r2SCAN with a full core hole gives an O atom (neighbours Ga at 1.96 Å (which has 6 O), Ga at 1.98 Å (5 O), In at 2.18 Å (6 O), In at 2.26 Å (5 O)) in amorphous indium-gallium oxide (1:2 In:Ga) (undefected host, quenched structure no. 1, broadening width 1 eV, energies corrected to reproduce the experimental peak in ZnO) (remark: not checked against measurements; a learned potential made the glass) an O K-edge XAS peak cross-section (1st of 2 peaks) of 1.09 Mb and an O K-edge XAS peak cross-section (peak 2 of 2) of 0.95 Mb. r2SCAN with half a core hole gives an O atom (neighbours In at 2.07 Å (which has 5 O), In at 2.08 Å (5 O), In at 2.11 Å (6 O)) in amorphous indium-gallium oxide (2:1 In:Ga) (undefected host, quenched structure no. 6, broadening width 1 eV, energies corrected to reproduce the experimental peak in ZnO) (remark: not checked against measurements; a learned potential made the glass) an O K-edge XAS peak cross-section (1st of 4 peaks) of 1.36 Mb, an O K-edge XAS peak cross-section (peak 2 of 4) of 0.78 Mb, an O K-edge absorption cross section at the 3rd of 4 peaks of 0.51 Mb and an O K-edge absorption cross section at the 4th of 4 peaks of 0.52 Mb.